LDA gives Ge2SnTe2S2 in Cm (remark: doubtful: it includes the strain energy of another functional's geometry) an excess enthalpy over a mechanical mixture of C2/m Ge2SnTe4 and C2/m Ge2SnS4 of 18.55 meV per atom.